BeZn2P2 (P1) / an optimally tuned hybrid with spin-orbit coupling / theoretical E_g 1.40 eV
Pt(001) bonded to zircon-type ZrSiO4(101) / r2SCAN+rVV10 with HSE06 band edges / Φ_Bn 3.55 eV
AgCd2GaS4(010) covered by Os(10-11) / r2SCAN+rVV10 (remark: this method failed a lab check: work of separation) / ideal work of separation (W_sep) 1.97 J/m²
P-3m1 HfS2(0001) on R-3 SbI3(0001) / r2SCAN+rVV10 / ideal work of separation (W_sep) 0.209 J/m² / shortest nearest-neighbour distance across the interface 3.64 angstrom / interface dipole Δ 0.0238 eV
CoSi on InAs(110) / r2SCAN with HSE06 band edges (remark: this method failed a lab check: a barrier's change between two contacts on one III–V crystal; this method failed a lab check: a barrier's change between two nitrides or other such compounds on Si or Ge) / Φ_Bn -0.491 eV / Φ_Bp 0.741 eV
cubic ZnS(110) covered by MnAl(201) / r2SCAN+rVV10 / shortest nearest-neighbour distance across the interface 2.28 angstrom / interface dipole Δ -0.162 eV
TmNi2RuBe2 (Cmmm), (130)-oriented surface, non-spin-polarized / DFT-LDA / surface energy per unit area 2.57 J/m²
ScVO4(110) covered by SnO2(100), fit 2 / r2SCAN+rVV10 / ideal work of separation (W_sep) 1.95 J/m² / shortest nearest-neighbour distance across the interface 2.01 angstrom / interface dipole Δ 0.752 eV
Fm-3m CdO(100) on Pmc21 AlInN2(010) [wurtzite (10-10)] / r2SCAN+rVV10 with HSE06 band edges / valence band offset (film relative to the substrate) -0.753 eV / conduction band offset (film relative to the substrate) -2.39 eV
SrCl2(111) covered by YNi2(111) / r2SCAN+rVV10 (remark: this method failed a lab check: work of separation) / ideal work of separation (W_sep) 0.851 J/m²
InGaAs (In fraction 0.4375)/In0.1875Al0.8125As0.75Sb0.25 interface on In0.9125Al0.0875As(001) / HSE06 + SOC / conduction band offset (second layer relative to the first layer) 0.930 eV / valence band offset (first layer relative to the second layer) 0.195 eV / theoretical band gap E_g of the first layer 0.262 eV / theoretical band gap E_g of the second layer 1.39 eV
Ta6CN2 (P-31m) / r2SCAN+rVV10 / E_f -0.95 eV atom⁻¹
F-43m SiC(110) on Fd-3m La2Hf2O7(110) / r2SCAN+rVV10 / ideal work of separation (W_sep) 1.39 J/m² / shortest nearest-neighbour distance across the interface 1.67 angstrom / interface dipole Δ 1.46 eV
YCoSi (Pnma) / r2SCAN meta-GGA / total magnetic moment per atom 0.00 μB/atom
As2Se3(010) covered by KCl(110) / r2SCAN+rVV10 / ideal work of separation (W_sep) 0.256 J/m² / shortest nearest-neighbour distance across the interface 3.29 angstrom / interface dipole Δ -0.252 eV
CaO(100) with an YSb(100) overlayer / r2SCAN+rVV10 with HSE06 band edges (remark: this method failed a lab check: a barrier's change between two metals on one substrate) / Φ_Bn 2.27 eV / Φ_Bp 3.04 eV
orthorhombic CsPbBr3(010) covered by MgS(100) / r2SCAN+rVV10 / ideal work of separation (W_sep) 0.440 J/m² / shortest nearest-neighbour distance across the interface 2.79 angstrom / interface dipole Δ 0.0622 eV
CdCl2(0001) covered by Tc(0001) / r2SCAN+rVV10 / shortest nearest-neighbour distance across the interface 2.58 angstrom / interface dipole Δ 0.0542 eV
RuO2(110) covered by Pt(100) / r2SCAN+rVV10 / ideal work of separation (W_sep) 2.08 J/m² / shortest nearest-neighbour distance across the interface 1.92 angstrom / interfacial contact potential 0.338 eV
Fm-3m Al(100) on P6/mmm HfB2(11-20), fit 4 / r2SCAN+rVV10 / ideal work of separation (W_sep) 3.32 J/m² / shortest nearest-neighbour distance across the interface 2.23 angstrom / interfacial contact potential -0.211 eV
Ni(001) bonded to olivine-type Mg2SiO4(100) / r2SCAN+rVV10 with HSE06 band edges / Φ_Bn 3.03 eV
CaZn2As2(0001) grown on t-ZrO2(101) / r2SCAN+rVV10 with HSE06 band edges / valence band offset (film relative to the substrate) 4.04 eV / conduction band offset (film relative to the substrate) -0.436 eV
PtSTe/MoSTe heterobilayer / r2SCAN+rVV10 with HSE06 band edges (remark: this method failed a lab check: barrier for holes) / valence band offset (bottom layer relative to the top layer) 0.118 eV
Pnma SrHfO3(001) on Pm-3m SrTiO3(110), fit 2 / r2SCAN+rVV10 with HSE06 band edges / valence band offset (film relative to the substrate) -0.324 eV / conduction band offset (film relative to the substrate) 2.08 eV
NH4NaLi2Lu3Be2F17 (R3) / PBE0 / E_f -3.13 eV atom⁻¹
PbY2SnTa2O12 (P2/c) / r2SCAN meta-GGA / E_f -2.83 eV atom⁻¹
Fm-3m TaC(100) on P4/mmm MnGa(001) / r2SCAN+rVV10 / ideal work of separation (W_sep) 2.75 J/m² / shortest nearest-neighbour distance across the interface 2.05 angstrom
Hf6RuSb2 (P-62m) / r2SCAN meta-GGA / E_f -0.55 eV atom⁻¹
MgAl2Te2O10 (P42/mnm) / HSE06 hybrid DFT / theoretical E_g 3.34 eV
Pt3Sn(111)/WSSe monolayer (S side down) / r2SCAN+rVV10 / unrelaxed work of separation W_sep 0.805 J/m² / interlayer spacing at the contact 2.65 angstrom / contact work function 5.23 eV / vacuum level (VL) shift due to the added sheet -1.05 eV
BaSnO3(100) covered by RbH(100) / r2SCAN+rVV10 / ideal work of separation (W_sep) 2.14 J/m² / shortest nearest-neighbour distance across the interface 1.91 angstrom / interface dipole Δ -2.93 eV
SrMnO3(110) covered by CaF2(110) / r2SCAN+rVV10 / ideal work of separation (W_sep) 0.884 J/m² / shortest nearest-neighbour distance across the interface 2.28 angstrom / interface dipole Δ -1.42 eV